Al2 Cu2 Zn1 [P2/c, monoclinic], point defect Ga_Zn, 1 out of 6
functional: r2SCAN+D3(BJ)
density of electronic states g(E) within roughly 0.4 eV on either side of the Fermi level: 0.210 states/eV per atom

Ba3Ru2NiO9 [P-3m1], Fe substituting for Ru, 1 in 4
functional: DFT (PBEsol)
remark: not the ground state
density of electronic states g(E) within roughly 0.4 eV on either side of the Fermi level: 0.518 states/eV per atom
spin polarisation of the electronic states near the Fermi level: 4.94 %
net magnetic moment of the simulation cell (spin only): 14.05 μ_B
largest single-site spin moment (m_max): 2.429 μ_B

Ge1 Si2 Sn1 [Pmm2, orthorhombic], point defect Sb_Sn (next to 2 Ge and 2 Sn), 1 out of 8
functional: DFT-LDA
density of electronic states g(E) within roughly 0.4 eV on either side of the Fermi level: 0.176 states/eV per atom

Pd3 Te4 [I4₁/amd, tetragonal], point defect Ni_Pd (4-fold site), 1 out of 12
functional: r2SCAN meta-GGA
density of electronic states g(E) within roughly 0.4 eV on either side of the Fermi level: 0.552 states/eV per atom

HfVGaN [P-3m1], neutral N vacancy (next to 6 V), 32-atom cell
functional: DFT (PBEsol)
density of electronic states g(E) within roughly 0.4 eV on either side of the Fermi level: 0.528 states/eV per atom

Ca1 Ir1 La2 [R3m, rhombohedral]
functional: DFT (PBEsol)
density of electronic states g(E) within roughly 0.4 eV on either side of the Fermi level: 1.029 states/eV per atom

Al1 Cu8 Ga3 Y2 [P4̄m2, tetragonal]
functional: r2SCAN meta-GGA
density of electronic states g(E) within roughly 0.4 eV on either side of the Fermi level: 0.319 states/eV per atom
formation energy referenced to the I4/mmm phases of YCu₄Al₂ and YCu₄Ga₂: -4.474 meV per atom

Cu2 In2 Ni1 Pd1 Zr2 [P4̄m2, tetragonal]
functional: optPBE-vdW
density of electronic states g(E) within roughly 0.4 eV on either side of the Fermi level: 0.438 states/eV per atom

Pt5 Se8 Te2 [P3̄m1, trigonal], neutral point defect Se_Pt (site 2 of 3), supercell size: 45 atoms
functional: r2SCAN+D3(BJ)
density of electronic states g(E) within roughly 0.4 eV on either side of the Fermi level: 0.271 states/eV per atom

Hf1 N7 Ti4 Zr2 [R3m, rhombohedral]
functional: DFT (PBEsol)
density of electronic states g(E) within roughly 0.4 eV on either side of the Fermi level: 0.376 states/eV per atom

Ag15 Pt1 [P6̄m2, hexagonal]
functional: DFT (PBEsol)
density of electronic states g(E) within roughly 0.4 eV on either side of the Fermi level: 0.310 states/eV per atom

Ag2 Ru1 Zn5 [C2/m, monoclinic], point defect Ga_Zn (next to 4 Ru and 8 Zn), 1 out of 20
functional: vdW-DF-cx
remark: doubtful: the average over energy may be far from the value at the Fermi level itself, and can even change the other way
density of electronic states g(E) within roughly 0.4 eV on either side of the Fermi level: 0.370 states/eV per atom

Au5 Cu6 Zn1 [Immm, orthorhombic]
functional: r2SCAN meta-GGA
density of electronic states g(E) within roughly 0.4 eV on either side of the Fermi level: 0.283 states/eV per atom

In1 Pd1 [C2/m, monoclinic], neutral point defect Pd_In (next to 5 In and 6 Pd), supercell size: 30 atoms
functional: HSE06 hybrid DFT
density of electronic states g(E) within roughly 0.4 eV on either side of the Fermi level: 0.326 states/eV per atom

Cs2Lu2Bi2S [I4/mmm], neutral S vacancy, 35-atom cell
functional: r2SCAN+SOC
density of electronic states g(E) within roughly 0.4 eV on either side of the Fermi level: 0.278 states/eV per atom

Bi1 Pd6 Ta1 [P4/mmm, tetragonal], neutral point defect Pd_Bi, supercell size: 32 atoms
functional: r2SCAN+SOC
density of electronic states g(E) within roughly 0.4 eV on either side of the Fermi level: 0.422 states/eV per atom

Al4 Ir5 Zn1 [P4/mmm, tetragonal], point defect Ge_Al (8-fold site), 1 out of 16
functional: r2SCAN meta-GGA
density of electronic states g(E) within roughly 0.4 eV on either side of the Fermi level: 0.201 states/eV per atom

D022 NbAl3 [I4/mmm], neutral Nb vacancy, 36-atom cell
functional: HSE06 hybrid DFT
density of electronic states g(E) within roughly 0.4 eV on either side of the Fermi level: 0.151 states/eV per atom

Ba1 Ga4 Pd3 [P4/mmm, tetragonal], neutral point defect v_Ba, supercell size: 32 atoms
functional: DFT (PBEsol)
density of electronic states g(E) within roughly 0.4 eV on either side of the Fermi level: 0.474 states/eV per atom

Al2 Ge1 Se1 [Pmmm, orthorhombic]
functional: HSE06 hybrid DFT
density of electronic states g(E) within roughly 0.4 eV on either side of the Fermi level: 0.190 states/eV per atom

Zr2Ti4CrN7 [I4/mmm]
functional: optB88-vdW
remark: not the ground state
density of electronic states g(E) within roughly 0.4 eV on either side of the Fermi level: 0.433 states/eV per atom
spin polarisation of the electronic states near the Fermi level: -2.28 %
largest single-site spin moment (m_max): 2.308 μ_B

Ag1 Al5 Co1 Ru3 [Cm, monoclinic], point defect Ni_Ru (next to 1 Ag, 7 Al, 2 Co and 4 Ru), 1 out of 9
functional: r2SCAN meta-GGA
density of electronic states g(E) within roughly 0.4 eV on either side of the Fermi level: 0.407 states/eV per atom
spin polarisation of the electronic states near the Fermi level: -18.79 %
net magnetic moment of the simulation cell (spin only): 7.478 μ_B
largest single-site spin moment (m_max): 2.034 μ_B

Al3 Pt1 Ru2 [Cmmm, orthorhombic]
functional: vdW-DF2
density of electronic states g(E) within roughly 0.4 eV on either side of the Fermi level: 0.313 states/eV per atom

Bi3 Sb1 Te4 Y8 [R3̄m, rhombohedral], point defect Br_Te (site 1 of 2), 1 out of 8
functional: DFT (PBEsol)
density of electronic states g(E) within roughly 0.4 eV on either side of the Fermi level: 0.445 states/eV per atom

α-NbPd₃
functional: DFT (PBEsol)
density of electronic states g(E) within roughly 0.4 eV on either side of the Fermi level: 0.499 states/eV per atom

hcp aluminum [P6₃/mmc, hexagonal], point defect Ga_Al, 1 out of 48
functional: r2SCAN+SOC
density of electronic states g(E) within roughly 0.4 eV on either side of the Fermi level: 0.403 states/eV per atom

C6 Ti5 Zr1 [P3̄m1, trigonal], point defect N_C (site 1 of 3), 1 out of 24
functional: mBEEF
density of electronic states g(E) within roughly 0.4 eV on either side of the Fermi level: 0.142 states/eV per atom

Mo1 S3 Se7 Ta4 [Cm, monoclinic], point defect I_S (site 3 of 3), 1 out of 9
functional: HSE06+D3(BJ)
remark: doubtful: the cells may differ in a second way, such as a distortion that only some of them made, so their differences needn't come from the stated change
density of electronic states g(E) within roughly 0.4 eV on either side of the Fermi level: 0.402 states/eV per atom

Fe4 Pd5 [I4/mmm, tetragonal]
functional: HSE06 hybrid DFT
density of electronic states g(E) within roughly 0.4 eV on either side of the Fermi level: 0.377 states/eV per atom
spin polarisation of the electronic states near the Fermi level: -44.31 %
largest single-site spin moment (m_max): 3.555 μ_B

NbW3S6Se2 [P3m1]
functional: HSE06+D3(BJ)
density of electronic states g(E) within roughly 0.4 eV on either side of the Fermi level: 0.169 states/eV per atom

Cu3Au-type Pt₃In
functional: TM
density of electronic states g(E) within roughly 0.4 eV on either side of the Fermi level: 0.703 states/eV per atom

Fe1 Ga4 Ir1 Y2 [Amm2, orthorhombic], neutral point defect Fe_Ga (next to 1 Fe, 1 Ga and 2 Ir), supercell size: 32 atoms
functional: r2SCAN+rVV10
remark: not the ground state
density of electronic states g(E) within roughly 0.4 eV on either side of the Fermi level: 0.523 states/eV per atom
spin polarisation of the electronic states near the Fermi level: -14.63 %
net magnetic moment of the simulation cell (spin only): 13.58 μ_B
largest single-site spin moment (m_max): 3.108 μ_B